Computed values

At the DD-RSH-CAM level, interstitial Mg in Ge4Se3S in P-1 (an ordered alloy) shows a r_min(Mg–S), charge state q = +2 of 2.39 angstrom.